* tetragonal yttrium oxychloride: DFT-HSE06 calculated band gap 6.41 eV
* potassium ferrite (space group P2₁2₁2₁): r2SCAN+U crystallographic density Dx 3.29 g/cc